Relaxed structures from a DFT study of a Ga vacancy near the interface of Si3N4 on the polar faces of Al0.25Ga0.75N

They can include metastable forms and reference structures, such as a clean host or a free molecule. Learned potentials proposed many of the starting structures, and made any amorphous part.

A periodic cell (Al20Ga54H21N146Si50, net moment 3 μB), relaxed in r2SCAN:
291
Lattice="11.4786 0 0 -0.4415 11.4701 0 -0.3003 -0.2072 23.7841" pbc="T T T"
H 7.251 10.328 0.01
N 10.196 1.201 0.467
N 0.041 6.629 0.534
N 9.174 4.407 0.675
N 6.988 1.98 0.775
N 3.832 2.714 0.833
N 0.75 3.521 0.833
N 6.089 5.025 0.766
N 2.125 8.896 0.825
N 10.56 9.68 0.804
N 4.303 11.08 0.773
N 1.636 0.416 0.93
N 3.102 5.8 0.932
N 8.3 7.367 0.908
N 5.238 8.039 0.895
N 7.463 10.424 0.993
Ga 8.739 2.497 1.238
Al 0.405 1.677 1.345
Ga 10.137 7.855 1.317
Al 9.245 10.967 1.298
Ga 6.533 0.28 1.422
Ga 3.357 0.893 1.432
Ga 5.688 3.186 1.397
Ga 10.95 4.868 1.394
Ga 7.834 5.568 1.44
Al 4.762 6.267 1.443
Ga 1.794 7.046 1.36
Al 0.839 10.186 1.396
Ga 2.578 4.096 1.453
Ga 6.981 8.631 1.524
Ga 3.9 9.33 1.485
N 8.787 2.511 3.245
N 9.224 10.934 3.215
N 0.357 1.752 3.258
N 10.963 4.837 3.303
N 10.1 7.835 3.275
N 0.86 10.072 3.306
N 6.523 0.205 3.366
N 3.489 0.951 3.377
N 5.66 3.315 3.354
N 2.575 4.052 3.4
N 7.822 5.538 3.359
N 4.822 6.324 3.364
N 1.738 7.107 3.353
N 6.94 8.61 3.43
N 3.896 9.318 3.409
Ga 1.681 0.442 3.909
Ga 10.097 1.238 3.93
Ga 6.997 2.009 3.933
Ga 9.201 4.281 3.948
Al 3.041 5.824 3.92
Ga 10.544 9.646 3.905
Ga 3.901 2.748 3.986
Ga 0.803 3.511 3.962
Al 6.085 5.051 3.969
Ga -0.029 6.601 3.97
Ga 8.322 7.338 3.954
Al 5.212 8.075 4.006
Al 2.136 8.85 3.98
Ga 7.451 10.429 3.955
Ga 4.341 11.14 4.032
N 2.999 5.837 5.845
N 1.688 0.457 5.876
N 10.1 1.223 5.878
N 6.99 1.95 5.905
N 3.894 2.742 5.929
N 0.775 3.536 5.917
N 9.252 4.294 5.899
N 6.103 5.035 5.854
N -0.021 6.546 5.914
N 8.318 7.352 5.882
N 5.185 8.125 5.886
N 2.163 8.841 5.877
N 10.533 9.642 5.858
N 7.416 10.446 5.9
N 4.365 11.123 5.985
Al 6.549 0.202 6.533
Ga 8.768 2.487 6.517
Ga 5.669 3.251 6.532
Ga 2.569 4.045 6.519
Al 10.984 4.799 6.516
Ga 7.871 5.553 6.49
Ga 4.774 6.315 6.513
Al 1.722 7.091 6.48
Ga 10.107 7.862 6.477
Ga 6.972 8.641 6.493
Al 3.884 9.36 6.522
Ga 0.82 10.133 6.525
Ga 9.214 10.902 6.528
Ga 3.444 0.955 6.565
Ga 0.382 1.728 6.556
N 6.528 0.207 8.441
N 11.002 4.778 8.415
N 7.814 5.537 8.427
N 1.736 7.089 8.376
N 10.048 7.694 8.359
N 6.933 8.622 8.442
N 3.921 9.32 8.416
N 1.023 10.233 8.439
N 9.104 11.004 8.424
N 3.418 1.003 8.532
N 0.418 1.7 8.534
N 8.766 2.499 8.462
N 5.631 3.276 8.493
N 2.614 4.003 8.484
N 4.827 6.309 8.475
Ga 9.204 4.312 9.022
Al 6.103 5.023 9.048
Ga -0.019 6.6 9.02
Ga 8.288 7.357 9.004
Al 5.218 8.084 9.028
Ga 10.105 1.209 9.126
Ga 6.987 1.989 9.088
Al 3.9 2.755 9.102
Ga 0.846 3.511 9.132
Ga 3.025 5.809 9.088
Ga 2.144 8.841 9.129
Ga 7.436 10.391 9.098
Ga 4.301 11.129 9.065
Al 1.704 0.462 9.189
N 6.134 5.008 10.944
N -0.008 6.659 10.942
N 8.347 7.398 10.912
N 5.215 8.09 10.917
N 3.905 2.772 11.004
N 9.2 4.324 10.95
N 2.966 5.85 11.039
N 4.264 11.053 11.011
N 1.686 0.456 11.114
N 10.071 1.297 11.07
N 7.042 1.986 11.065
N 0.82 3.5 11.136
N 2.177 8.821 11.099
N 7.44 10.42 11.064
Ga 10.973 4.877 11.521
Ga 6.464 0.174 11.592
Al 8.788 2.59 11.577
Ga 5.675 3.236 11.629
Ga 7.867 5.631 11.575
Ga 4.787 6.277 11.557
Ga 10.102 7.905 11.555
Ga 6.986 8.608 11.565
Al 3.935 9.271 11.608
Ga 3.485 0.979 11.71
Al 0.351 1.712 11.67
Al 1.676 7.084 11.682
N 10.56 9.788 11.7
Ga 2.606 4.065 11.784
Ga 9.098 11.071 11.845
Ga 0.996 10.145 11.961
H 0.229 1.526 13.247
H 3.738 1.142 13.294
N 6.092 0.026 13.427
N 8.938 2.958 13.389
N 10.803 5.212 13.45
N 8.085 5.787 13.494
N 5.013 6.117 13.456
N 9.994 7.806 13.471
N 6.981 8.292 13.45
N 1.402 7.173 13.555
N 4.071 8.697 13.562
N 5.572 3.156 13.724
N 2.952 4.287 13.659
N 9.008 0.026 13.837
H 6.545 3.402 13.943
H -0.009 4.543 13.87
Si 9.155 4.578 13.933
N 1.631 9.854 13.86
Si 8.393 7.431 14.004
Si 5.495 7.625 14.047
H 4.274 9.633 13.953
Si -0.2 6.849 14.116
Si 4.556 4.665 14.213
H 0.444 2.659 14.295
Si 2.404 8.35 14.334
Si 5.585 1.359 14.448
H 9.312 10.997 14.377
Si 6.943 11.211 14.503
Si 8.824 1.748 14.584
N 0.552 3.398 15.004
Si 2.174 3.907 15.122
Si 0.909 10.615 15.134
N 7.242 1.411 15.158
N 1.522 0.819 15.387
N 10.677 10.652 15.539
N 9.207 4.334 15.601
N 3.372 2.747 15.709
N 8.472 7.878 15.708
N 4.651 0.47 15.777
N 10.09 1.849 15.778
N 5.694 7.663 15.759
N 6.583 10.19 15.794
N 4.709 4.845 15.946
N -0.381 6.805 15.867
Si 10.619 3.468 16.03
N 2.813 8.048 16.02
Si -0.106 0.816 16.141
Si 3.021 1.188 16.15
H 9.044 5.125 16.21
N 1.95 5.263 16.247
Si 7.038 8.602 16.297
Si 4.54 3.355 16.843
Si 9.807 7.597 16.75
Si 4.379 7.934 16.759
N 1.289 10.033 16.771
Si 5.263 10.873 16.786
H 6.422 2.075 16.926
Si 0.501 5.761 17.007
Si 3.443 5.404 17.056
Si -0.365 10.208 17.163
N 4.248 9.581 17.396
N 11.074 4.219 17.47
Si 2.513 9.168 17.465
N 5.697 2.375 17.585
H 6.812 6.051 17.689
N 2.592 1.362 17.796
N 10.299 8.924 17.799
N -0.149 0.325 17.866
N 9.399 6.442 17.939
N 6.854 0.13 18.036
N 4.06 6.706 17.958
N 7.087 8.774 18.01
N 3.491 4.013 18.056
H 2.034 0.625 18.2
N 0.607 6.755 18.443
H 8.745 2.146 18.507
Si 7.928 5.998 18.646
Si 7.372 10.367 18.739
Si 2.669 2.742 18.796
Si 10.062 3.892 18.91
Si 5.917 1.285 19.013
N 9.641 2.212 18.983
N 8.354 4.435 19.195
Si 10.568 6.518 19.224
N 2.11 8.85 19.198
Si 10.359 0.691 19.282
N 8.977 10.677 19.366
Si 10.109 9.301 19.503
Si 6.502 8.131 19.574
Si 4.275 6.282 19.68
N 4.978 -0.055 19.811
N 1.292 3.032 19.822
Si 1.605 7.271 19.8
N 10.929 4.985 19.933
N 3.807 2.312 19.985
N 5.425 4.909 20.02
N 2.564 5.863 20.132
N 7.499 6.866 20.1
N 4.895 7.929 20.129
N 6.399 2.484 20.233
N 9.901 7.774 20.173
N 6.638 9.76 20.174
Si 7.109 4.053 20.294
N 2.141 0.323 20.365
Si 1.718 10.068 20.44
Si 1.124 4.658 20.471
N -0.028 9.892 20.457
Si 4.894 3.377 20.614
Si 3.773 0.75 20.651
Si 4.782 9.743 20.659
Si 1.126 1.6 20.909
N 10.986 0.939 20.998
H -0.387 10.708 20.971
Si 8.695 7.377 21.323
N 0.705 7.372 21.418
H 0.165 8.237 21.378
N 3.138 9.882 21.533
Si 7.261 10.1 21.772
N 8.365 0.289 22.01
N 7.347 4.327 22.034
N 0.774 4.832 22.183
N 9.546 6.032 22.214
N 8.208 8.752 22.173
H 7.562 0.832 22.349
N 4.072 0.947 22.33
N 4.507 3.653 22.27
N 5.531 10.154 22.262
Si 9.805 1.261 22.373
N 1.668 2.3 22.393
N 10.108 3.04 22.373
H 5.473 6.145 22.396
Si -0.164 6.244 22.501
Si 8.957 4.407 22.686
Si 5.764 4.754 22.798
Si 4.049 10.833 22.81
Si 3.422 2.417 22.897
Si 0.37 3.353 22.895
H 1.904 8.669 23.587
H 10.205 9.448 23.564
H 7.941 7.312 23.681
H 4.962 7.886 23.658

A periodic cell (Al20Ga54H21N146Si50, charge +1, net moment 4 μB), relaxed in r2SCAN:
291
Lattice="11.4786 0 0 -0.4415 11.4701 0 -0.3003 -0.2072 23.7841" pbc="T T T"
H 7.244 10.326 0.01
N 10.195 1.202 0.465
N 0.04 6.629 0.534
N 9.172 4.407 0.675
N 6.986 1.981 0.772
N 3.83 2.716 0.833
N 0.749 3.521 0.833
N 6.087 5.025 0.766
N 2.125 8.898 0.823
N 10.559 9.68 0.803
N 4.301 11.083 0.772
N 1.635 0.418 0.934
N 8.297 7.367 0.907
N 5.236 8.04 0.893
N 3.095 5.799 0.959
N 7.46 10.424 0.992
Ga 8.736 2.497 1.24
Al 0.399 1.678 1.347
Ga 10.132 7.857 1.318
Al 9.243 10.966 1.296
Ga 6.533 0.281 1.423
Ga 3.359 0.893 1.436
Ga 5.688 3.186 1.4
Ga 10.947 4.868 1.397
Ga 7.834 5.568 1.442
Al 4.771 6.271 1.447
Ga 1.78 7.057 1.367
Al 0.836 10.185 1.396
Ga 2.57 4.08 1.46
Ga 6.98 8.632 1.525
Ga 3.9 9.332 1.486
N 8.785 2.51 3.245
N 9.222 10.933 3.213
N 0.356 1.751 3.258
N 10.961 4.836 3.304
N 10.099 7.834 3.275
N 0.859 10.072 3.305
N 6.521 0.205 3.366
N 3.487 0.95 3.378
N 5.659 3.314 3.356
N 2.574 4.053 3.402
N 7.82 5.537 3.36
N 4.818 6.323 3.364
N 1.739 7.105 3.353
N 6.939 8.608 3.431
N 3.894 9.318 3.409
Ga 1.679 0.441 3.912
Ga 10.095 1.236 3.929
Ga 6.996 2.007 3.935
Ga 9.198 4.279 3.949
Al 3.04 5.823 3.929
Ga 10.542 9.645 3.904
Ga 3.901 2.746 3.989
Ga 0.8 3.51 3.964
Al 6.084 5.049 3.971
Ga -0.033 6.6 3.972
Ga 8.321 7.337 3.955
Al 5.211 8.076 4.006
Al 2.136 8.852 3.982
Ga 7.449 10.428 3.954
Ga 4.34 11.139 4.033
N 2.998 5.834 5.85
N 1.687 0.454 5.878
N 10.099 1.221 5.877
N 6.988 1.948 5.906
N 3.892 2.74 5.932
N 0.775 3.534 5.919
N 9.251 4.292 5.9
N 6.101 5.033 5.856
N -0.021 6.545 5.915
N 8.317 7.35 5.883
N 5.183 8.121 5.888
N 2.161 8.838 5.878
N 10.532 9.64 5.857
N 7.415 10.443 5.9
N 4.363 11.121 5.986
Al 6.548 0.2 6.532
Ga 8.767 2.485 6.515
Ga 5.668 3.248 6.532
Ga 2.567 4.042 6.521
Al 10.983 4.797 6.515
Ga 7.871 5.551 6.489
Ga 4.773 6.312 6.515
Al 1.72 7.089 6.483
Ga 10.106 7.861 6.478
Ga 6.971 8.638 6.491
Al 3.883 9.357 6.522
Ga 0.818 10.13 6.527
Ga 9.213 10.899 6.521
Ga 3.443 0.951 6.564
Ga 0.381 1.725 6.555
N 6.527 0.202 8.441
N 11.001 4.775 8.417
N 7.813 5.534 8.428
N 1.736 7.084 8.38
N 10.048 7.695 8.361
N 6.931 8.617 8.442
N 3.919 9.316 8.418
N 1.018 10.228 8.442
N 9.099 11.005 8.42
N 3.417 0.999 8.534
N 0.418 1.696 8.536
N 8.765 2.495 8.462
N 5.63 3.272 8.497
N 2.613 3.999 8.489
N 4.825 6.304 8.48
Ga 9.202 4.309 9.018
Al 6.103 5.02 9.046
Ga -0.022 6.598 9.018
Ga 8.289 7.354 9
Al 5.217 8.08 9.025
Ga 10.105 1.209 9.125
Ga 6.988 1.984 9.083
Al 3.9 2.749 9.098
Ga 0.843 3.507 9.127
Ga 3.023 5.804 9.086
Ga 2.142 8.838 9.126
Ga 7.433 10.385 9.093
Ga 4.3 11.124 9.061
Al 1.703 0.457 9.188
N 9.199 4.32 10.949
N 6.133 5.005 10.948
N -0.009 6.655 10.943
N 8.345 7.394 10.911
N 5.213 8.084 10.918
N 3.906 2.765 11.009
N 4.264 11.046 11.011
N 1.687 0.453 11.118
N 10.072 1.294 11.07
N 7.043 1.98 11.065
N 0.821 3.498 11.14
N 2.967 5.84 11.052
N 2.176 8.813 11.1
N 7.442 10.414 11.059
Ga 10.968 4.875 11.517
Ga 6.468 0.165 11.583
Al 8.788 2.586 11.575
Ga 5.68 3.231 11.616
Ga 7.87 5.628 11.57
Ga 4.79 6.274 11.552
Ga 10.099 7.902 11.55
Ga 6.986 8.604 11.56
Al 3.933 9.265 11.604
Ga 3.487 0.965 11.708
Al 0.35 1.709 11.67
Al 1.672 7.08 11.679
N 10.56 9.783 11.692
Ga 2.608 4.05 11.757
Ga 9.1 11.066 11.836
Ga 0.993 10.138 11.951
H 3.755 1.14 13.293
H 0.231 1.545 13.252
N 6.106 0.012 13.421
N 8.931 2.957 13.388
N 10.79 5.212 13.448
N 6.976 8.289 13.449
N 8.071 5.785 13.495
N 4.999 6.114 13.462
N 9.991 7.803 13.469
N 1.408 7.148 13.561
N 4.066 8.69 13.563
N 5.583 3.148 13.74
N 2.979 4.262 13.685
N 9.02 0.02 13.832
H 6.563 3.385 13.938
H -0.025 4.541 13.864
Si 9.144 4.576 13.933
N 1.62 9.837 13.858
Si 8.39 7.429 14.004
Si 5.491 7.631 14.05
H 4.268 9.628 13.95
Si -0.21 6.845 14.116
Si 4.604 4.658 14.235
H 0.446 2.675 14.293
Si 2.403 8.342 14.337
Si 5.612 1.344 14.434
H 9.327 10.993 14.37
Si 6.958 11.197 14.497
Si 8.832 1.741 14.577
N 0.543 3.415 15.006
Si 0.906 10.609 15.13
N 7.253 1.399 15.154
Si 2.143 3.943 15.157
N 1.527 0.818 15.373
N 10.677 10.656 15.538
N 9.196 4.337 15.603
N 3.337 2.786 15.729
N 8.469 7.878 15.708
N 4.654 0.495 15.762
N 10.095 1.853 15.773
N 5.692 7.662 15.76
N 6.582 10.187 15.792
N -0.384 6.808 15.867
Si 10.607 3.475 16.035
N 4.729 4.849 15.959
N 2.814 8.046 16.024
Si -0.105 0.818 16.137
Si 3.025 1.187 16.128
H 9.032 5.13 16.209
N 1.953 5.288 16.258
Si 7.038 8.6 16.3
Si 9.804 7.601 16.752
Si 4.381 7.946 16.76
N 1.288 10.036 16.767
Si 5.27 10.884 16.783
H 6.432 2.078 16.927
Si 4.561 3.369 16.858
Si 0.49 5.775 17.015
Si 3.451 5.42 17.065
Si -0.365 10.211 17.163
N 4.243 9.596 17.384
N 11.076 4.226 17.47
Si 2.51 9.175 17.467
N 5.701 2.374 17.582
H 6.816 6.053 17.689
N 2.597 1.373 17.777
N 10.299 8.928 17.798
N -0.139 0.333 17.864
N 9.401 6.446 17.942
N 6.854 0.135 18.033
N 3.492 4.015 18.047
N 4.069 6.717 17.963
N 7.084 8.777 18.011
H 1.977 0.66 18.138
N 0.605 6.763 18.447
H 8.74 2.152 18.518
Si 7.93 6.002 18.649
Si 7.372 10.371 18.738
Si 2.671 2.741 18.799
Si 10.062 3.897 18.913
Si 5.917 1.284 19.021
N 9.646 2.218 18.977
N 8.358 4.438 19.197
Si 10.567 6.524 19.232
N 2.113 8.855 19.196
Si 10.361 0.697 19.281
N 8.979 10.684 19.359
Si 10.109 9.307 19.503
Si 6.505 8.136 19.579
Si 4.281 6.292 19.689
N 4.98 -0.055 19.81
N 1.3 3.037 19.821
Si 1.607 7.277 19.802
N 10.934 4.989 19.934
N 3.822 2.309 19.968
N 5.424 4.91 20.014
N 2.568 5.867 20.126
N 7.499 6.869 20.102
N 4.897 7.935 20.134
N 6.404 2.488 20.232
N 9.9 7.781 20.177
N 6.641 9.766 20.175
Si 7.114 4.055 20.297
N 2.142 0.331 20.35
Si 1.719 10.075 20.435
Si 1.128 4.663 20.473
N -0.026 9.897 20.454
Si 3.774 0.748 20.649
Si 4.897 3.379 20.616
Si 4.783 9.747 20.662
Si 1.126 1.601 20.908
N 10.987 0.943 20.995
H -0.386 10.711 20.97
Si 8.695 7.382 21.328
N 0.707 7.374 21.417
H 0.169 8.241 21.378
N 3.136 9.89 21.529
Si 7.262 10.105 21.775
N 8.365 0.295 22.007
N 7.347 4.331 22.034
N 0.781 4.835 22.185
N 9.547 6.034 22.213
N 8.207 8.757 22.175
H 7.562 0.838 22.349
N 4.071 0.951 22.326
N 4.503 3.657 22.268
N 5.53 10.158 22.262
Si 9.804 1.264 22.374
N 1.667 2.301 22.391
N 10.109 3.044 22.371
H 5.468 6.144 22.394
Si -0.164 6.246 22.502
Si 8.958 4.41 22.688
Si 5.764 4.755 22.799
Si 4.048 10.837 22.811
Si 3.421 2.418 22.898
Si 0.368 3.354 22.895
H 1.902 8.67 23.586
H 10.203 9.447 23.563
H 7.938 7.312 23.68
H 4.963 7.89 23.657

A periodic cell (Al20Ga54H21N146Si50, charge +2, net moment 1 μB), relaxed in r2SCAN:
291
Lattice="11.4786 0 0 -0.4415 11.4701 0 -0.3003 -0.2072 23.7841" pbc="T T T"
H 7.201 10.305 0.013
N 10.192 1.202 0.465
N 0.04 6.624 0.534
N 9.172 4.405 0.683
N 6.985 1.978 0.796
N 3.829 2.712 0.84
N 0.746 3.519 0.839
N 6.085 5.021 0.775
N 2.126 8.89 0.82
N 10.555 9.675 0.794
N 4.3 11.078 0.779
N 1.634 0.419 0.941
N 8.288 7.36 0.909
N 5.235 8.036 0.911
N 3.097 5.796 0.966
N 7.448 10.414 0.989
Ga 8.739 2.494 1.232
Al 0.398 1.676 1.342
Ga 10.128 7.844 1.288
Al 9.232 10.966 1.265
Ga 6.528 0.275 1.422
Ga 3.358 0.891 1.431
Ga 5.682 3.186 1.397
Ga 10.947 4.867 1.394
Ga 7.83 5.562 1.443
Al 4.761 6.263 1.45
Ga 1.786 7.045 1.358
Al 0.84 10.183 1.372
Ga 2.572 4.086 1.456
Ga 6.978 8.625 1.533
Ga 3.897 9.327 1.485
N 9.211 10.936 3.19
N 0.352 1.745 3.269
N 8.786 2.505 3.254
N 10.959 4.834 3.313
N 10.091 7.821 3.256
N 0.864 10.067 3.288
N 6.522 0.197 3.377
N 3.486 0.943 3.388
N 5.655 3.31 3.366
N 2.57 4.041 3.411
N 7.821 5.534 3.373
N 4.822 6.32 3.379
N 1.729 7.104 3.367
N 3.891 9.313 3.419
N 6.942 8.604 3.45
Ga 10.537 9.639 3.82
Ga 1.677 0.432 3.889
Ga 10.09 1.227 3.917
Ga 6.994 2.004 3.921
Ga 9.198 4.272 3.943
Al 3.037 5.818 3.904
Ga 7.454 10.426 3.942
Ga 3.897 2.74 3.985
Ga 0.798 3.508 3.957
Al 6.082 5.044 3.971
Ga -0.039 6.601 3.961
Ga 8.326 7.33 3.95
Al 5.207 8.07 4.006
Al 2.13 8.848 3.969
Ga 4.34 11.133 4.028
N 2.99 5.832 5.844
N 10.526 9.637 5.751
N 1.679 0.435 5.892
N 10.096 1.194 5.893
N 6.989 1.94 5.907
N 3.887 2.727 5.942
N 0.764 3.534 5.926
N 9.249 4.276 5.908
N 6.104 5.028 5.866
N -0.043 6.558 5.934
N 8.332 7.35 5.909
N 5.175 8.123 5.898
N 2.143 8.848 5.887
N 7.436 10.44 5.917
N 4.372 11.115 5.996
Ga 10.116 7.903 6.428
Al 6.56 0.193 6.522
Ga 3.44 0.935 6.55
Ga 0.378 1.727 6.536
Ga 8.765 2.468 6.502
Ga 5.667 3.237 6.522
Ga 2.564 4.038 6.506
Al 10.974 4.802 6.506
Ga 7.875 5.542 6.478
Ga 4.766 6.304 6.5
Al 1.716 7.085 6.464
Ga 6.964 8.634 6.473
Al 3.868 9.359 6.511
Ga 0.768 10.113 6.462
Ga 9.245 10.861 6.467
N 6.597 0.166 8.443
N 10.982 4.846 8.415
N 7.863 5.569 8.429
N 1.725 7.09 8.367
N 10.172 8.197 8.394
N 6.922 8.617 8.432
N 3.841 9.32 8.418
N 3.363 0.923 8.535
N 0.407 1.697 8.527
N 8.799 2.417 8.464
N 5.636 3.254 8.493
N 2.605 3.99 8.478
N 4.822 6.3 8.468
N 0.49 10.071 8.478
N 9.457 10.642 8.459
N 10.515 9.608 8.945
Ga 9.213 4.281 9.01
Al 6.114 5.024 9.033
Ga -0.037 6.676 8.991
Ga 8.325 7.411 8.968
Al 5.187 8.077 9.008
Ga 10.138 1.128 9.116
Ga 6.995 1.97 9.086
Al 3.879 2.721 9.084
Ga 0.836 3.527 9.12
Ga 3.021 5.796 9.079
Ga 2.056 8.842 9.106
Ga 7.498 10.343 9.089
Ga 4.317 11.107 9.056
Al 1.615 0.39 9.153
N 9.204 4.311 10.936
N 6.135 5.002 10.931
N -0.017 6.684 10.916
N 8.362 7.406 10.874
N 5.218 8.079 10.896
N 3.896 2.757 10.986
N 2.957 5.848 11.03
N 4.271 11.043 11.002
N 1.643 0.403 11.077
N 10.065 1.251 11.058
N 7.044 1.98 11.059
N 0.813 3.488 11.123
N 2.169 8.828 11.082
N 7.45 10.409 11.051
Ga 10.973 4.864 11.513
Ga 6.458 0.183 11.6
Al 8.783 2.584 11.574
Ga 5.668 3.228 11.624
Ga 7.863 5.614 11.562
Ga 4.784 6.266 11.554
Ga 10.073 7.814 11.595
Ga 6.98 8.594 11.556
Al 3.961 9.259 11.597
Ga 3.484 0.979 11.69
Al 0.342 1.699 11.668
Al 1.678 7.081 11.684
Ga 2.604 4.059 11.787
Ga 9.033 11.098 11.917
Ga 1.189 10.194 12.03
H 0.246 1.498 13.238
H 3.564 1.067 13.26
N 6.102 0.067 13.435
N 8.955 2.961 13.376
N 10.813 5.231 13.432
N 5.022 6.118 13.445
N 6.984 8.293 13.43
N 8.11 5.804 13.466
N 1.406 7.184 13.543
N 10.01 7.858 13.459
N 4.073 8.7 13.546
N 2.955 4.297 13.65
N 5.572 3.155 13.718
N 9.014 0.032 13.861
H 6.546 3.41 13.923
H 0.002 4.562 13.864
Si 9.167 4.588 13.922
H 4.276 9.633 13.947
N 1.638 9.856 13.873
Si 8.397 7.448 14.003
Si 5.5 7.624 14.046
Si -0.192 6.864 14.121
Si 4.556 4.671 14.216
H 0.451 2.664 14.295
Si 2.422 8.334 14.345
H 9.322 11.009 14.415
Si 5.624 1.389 14.493
Si 6.945 11.225 14.523
Si 8.839 1.774 14.601
N 0.553 3.418 14.984
Si 2.178 3.918 15.12
N 7.265 1.43 15.18
Si 0.907 10.627 15.151
N 1.529 0.827 15.386
N 10.678 10.662 15.537
N 9.213 4.339 15.585
N 3.381 2.757 15.698
N 8.476 7.889 15.697
N 4.664 0.486 15.775
N 10.109 1.861 15.777
N 5.699 7.673 15.751
N 6.582 10.195 15.794
N 4.71 4.856 15.942
N -0.383 6.816 15.857
Si 10.63 3.482 16.028
N 2.821 8.049 16.014
Si -0.097 0.825 16.157
Si 3.03 1.202 16.152
H 9.026 5.114 16.208
N 1.951 5.276 16.236
Si 7.042 8.609 16.303
Si 4.543 3.366 16.848
Si 9.806 7.602 16.755
Si 4.386 7.939 16.762
N 1.286 10.023 16.764
Si 5.266 10.881 16.801
H 6.444 2.103 16.955
Si 0.504 5.769 17.009
Si 3.441 5.413 17.057
Si -0.369 10.209 17.169
N 4.245 9.587 17.388
N 11.08 4.23 17.466
Si 2.514 9.172 17.476
N 5.697 2.388 17.593
H 6.814 6.051 17.688
N 2.596 1.371 17.792
N 10.292 8.928 17.798
N -0.143 0.328 17.869
N 9.398 6.442 17.932
N 6.849 0.136 18.039
N 3.486 4.021 18.05
N 4.062 6.714 17.956
N 7.086 8.78 18.009
H 2.051 0.629 18.205
N 0.607 6.766 18.436
H 8.73 2.155 18.546
Si 7.928 5.999 18.648
Si 7.371 10.374 18.745
Si 2.673 2.748 18.801
Si 10.064 3.897 18.913
Si 5.908 1.292 19.026
N 9.649 2.218 18.975
N 8.358 4.437 19.198
Si 10.569 6.522 19.223
N 2.111 8.856 19.198
Si 10.36 0.696 19.287
N 8.978 10.683 19.363
Si 10.106 9.305 19.508
Si 6.503 8.133 19.579
Si 4.277 6.285 19.686
N 4.977 -0.058 19.815
N 1.3 3.035 19.826
Si 1.605 7.275 19.802
N 10.936 4.99 19.93
N 3.823 2.309 19.974
N 5.424 4.911 20.023
N 2.565 5.867 20.127
N 7.5 6.868 20.1
N 4.894 7.932 20.129
N 6.406 2.487 20.241
N 9.899 7.775 20.17
N 6.641 9.761 20.178
Si 7.112 4.058 20.3
N 2.142 0.327 20.363
Si 1.717 10.072 20.445
Si 1.13 4.661 20.473
N -0.029 9.896 20.457
Si 4.897 3.379 20.621
Si 3.774 0.749 20.655
Si 4.781 9.742 20.665
Si 1.127 1.603 20.912
N 10.988 0.943 20.999
H -0.387 10.711 20.972
Si 8.695 7.378 21.325
N 0.705 7.374 21.416
H 0.163 8.238 21.377
N 3.136 9.882 21.537
Si 7.264 10.101 21.777
N 8.366 0.291 22.009
N 7.345 4.332 22.04
N 0.778 4.833 22.185
N 9.546 6.034 22.217
N 8.211 8.753 22.178
H 7.557 0.84 22.325
N 4.071 0.948 22.334
N 4.503 3.654 22.275
N 5.531 10.153 22.268
Si 9.803 1.266 22.367
N 1.667 2.3 22.399
N 10.106 3.044 22.376
H 5.467 6.149 22.407
Si -0.163 6.242 22.495
Si 8.956 4.41 22.689
Si 5.761 4.756 22.802
Si 4.048 10.832 22.812
Si 3.42 2.417 22.901
Si 0.369 3.354 22.896
H 1.914 8.654 23.583
H 10.199 9.442 23.553
H 7.914 7.304 23.681
H 4.963 7.883 23.673
